Calculated properties

Within r²SCAN, the (0001) surface plane of BiGeTe4 (P-3m1) is found to have a surface formation energy of 0.05 J/m2.
Within r2SCAN+rVV10, the (100) surface plane of KMg2BiSe (P21/c) is found to have a surface formation energy of 0.47 J/m2.
The (001) surface of BaAgCuSiTe4 (I-4) was studied in r²SCAN, where its surface formation energy equals 0.25 J/m2.
The (100) surface plane of VO2F (Pnma) was studied in r2SCAN+rVV10, where its surface formation energy equals 0.19 J/m2.